tetragonal Au$_{2}$Cu$_{2}$SnBi (space group No. 107); MACE-MPA-0 (machine-learned potential); cell volume per atom: 20 Å³/atom